DFT results

| Formula | Case | Theory | Remark | Result |
|---|---|---|---|---|
| HCOOH(ads) → HCOO(ads) + H(ads) on Rh(111) at a CH₃C precoverage of 4.0 nm⁻² | in-plane cell area 1.01 nm² | rev-vdW-DF2 | - | O-H bond length in the transition state (breaking bond) 1.44 Å; abs(ν_imag) at the TS, rigid slab 673 cm-1; q_ads(TS), net Bader charge -0.38 e; ZPVE correction to the forward barrier height -0.19 eV |
| decomposition of surface-bound H₂O to surface-bound OH and H on Mo(110) with 6.2 coadsorbed Br atoms per nm² | in-plane cell area 1.12 nm² | rev-vdW-DF2 | - | O-H bond length in the transition state (breaking bond) 1.21 Å; abs(ν_imag) at the TS, rigid slab 1253 cm-1; q_ads(TS), net Bader charge -0.36 e; ZPVE correction to the forward barrier height -0.18 eV |
| CHOH* → HCO* + H* on C49 TiSi₂(021) (Si-terminated, a < c < b setting) | - | rev-vdW-DF2 | - | O-H bond length in the transition state (breaking bond) 1.28 Å; abs(ν_imag) at the TS, rigid slab 1261 cm-1; q_ads(TS), net Bader charge -1.33 e; ZPVE correction to the forward barrier height -0.20 eV |
| CH₂CCHC(CH₂)OH* → CH₂CCHC(CH₂)O* + H* step on the Si-terminated PtSi(011) slab (axes b < a < c) | - | rev-vdW-DF2 | the barrier may be too low, as DFT didn't follow the whole path | O-H bond length in the transition state (breaking bond) 1.54 Å; abs(ν_imag) at the TS, rigid slab 241 cm-1; q_ads(TS), net Bader charge -1.70 e; ZPVE correction to the forward barrier height -0.16 eV |
| acetylacetone dissociation (Hacac* → acac* + H*) on Ir(211) | Hacac: acetylacetone (enol), acac: acetylacetonate | rev-vdW-DF2 | - | O-H bond length in the transition state (breaking bond) 1.33 Å; abs(ν_imag) at the TS, rigid slab 1355 cm-1; q_ads(TS), net Bader charge -0.31 e; ZPVE correction to the forward barrier height -0.20 eV |
| the reaction CH2OH* → HCHO* + H* on Al/Co-terminated CoAl(110) | - | rev-vdW-DF2 | - | O-H bond length in the transition state (breaking bond) 1.32 Å; abs(ν_imag) at the TS, rigid slab 1192 cm-1; q_ads(TS), net Bader charge -0.85 e; ZPVE correction to the forward barrier height -0.15 eV |
| HCOOH(ads) → HCOO(ads) + H(ads) on Ru(0001) at a PhEt precoverage of 1.3 nm⁻² | 1.59 nm² cell, PhEt: ethylbenzene | rev-vdW-DF2 | - | O-H bond length in the transition state (breaking bond) 1.35 Å; abs(ν_imag) at the TS, rigid slab 1039 cm-1; q_ads(TS), net Bader charge -0.42 e; ZPVE correction to the forward barrier height -0.17 eV |
| reaction Hdmap* → dmap* + H* on Ni-terminated δ-Ni2Si(100) (axes b < a < c) | Hdmap: 1-dimethylamino-2-propanol, dmap: 1-dimethylamino-2-propoxide | rev-vdW-DF2 | - | O-H bond length in the transition state (breaking bond) 1.52 Å; abs(ν_imag) at the TS, rigid slab 690 cm-1; q_ads(TS), net Bader charge -0.31 e; ZPVE correction to the forward barrier height -0.22 eV |
| surface reaction H₂O(ads) + O(ads) → 2 OH(ads) on Co/Si-terminated CoSi₂(110) | - | rev-vdW-DF2 | - | O-H bond length in the transition state (breaking bond) 1.19 Å; H–O distance in the transition state, forming bond 1.29 Å; abs(ν_imag) at the TS, rigid slab 715 cm-1; q_ads(TS), net Bader charge -1.65 e; ZPVE correction to the forward barrier height -0.10 eV |
| *CHOH → *HCO + *H on the Co/Si-terminated CoSi(100) facet | - | rev-vdW-DF2 | - | O-H bond length in the transition state (breaking bond) 1.38 Å; abs(ν_imag) at the TS, rigid slab 1145 cm-1; q_ads(TS), net Bader charge -0.20 e; ZPVE correction to the forward barrier height -0.21 eV |
| reaction H2O* + O* → 2 OH* on Mo/Si-terminated tetragonal MoSi2(110) | - | rev-vdW-DF2 | - | O-H bond length in the transition state (breaking bond) 1.30 Å; H–O distance in the transition state, forming bond 1.16 Å; abs(ν_imag) at the TS, rigid slab 689 cm-1; q_ads(TS), net Bader charge -1.40 e; ZPVE correction to the forward barrier height -0.09 eV |
| reaction H2O* + O* → 2 OH* on Si-terminated MnP-type RhSi(011) (axes b < a < c) | - | rev-vdW-DF2 | the barrier may be too low, as DFT didn't follow the whole path | O-H bond length in the transition state (breaking bond) 1.27 Å; H–O distance in the transition state, forming bond 1.18 Å; abs(ν_imag) at the TS, rigid slab 654 cm-1; q_ads(TS), net Bader charge -1.36 e |
| *H₂O + *Br → *HBr + *OH on W(110) | - | rev-vdW-DF2 | - | O-H bond length in the transition state (breaking bond) 2.65 Å; H–Br distance in the transition state, forming bond 1.46 Å; abs(ν_imag) at the TS, rigid slab 170 cm-1; q_ads(TS), net Bader charge -0.62 e; ZPVE correction to the forward barrier height -0.12 eV |
| the reaction Hacac* → acac* + H* on Al/Sc-terminated Al3Sc(111) | Hacac: acetylacetone (enol), acac: acetylacetonate | rev-vdW-DF2 | - | O-H bond length in the transition state (breaking bond) 1.30 Å; abs(ν_imag) at the TS, rigid slab 1363 cm-1; q_ads(TS), net Bader charge -2.28 e; ZPVE correction to the forward barrier height -0.18 eV |
| surface reaction OH_ad → H_ad + O_ad on the Al termination of γ-TiAl(110) | - | rev-vdW-DF2 | - | O-H bond length in the transition state (breaking bond) 1.31 Å; abs(ν_imag) at the TS, rigid slab 1380 cm-1; q_ads(TS), net Bader charge -1.54 e; ZPVE correction to the forward barrier height -0.18 eV |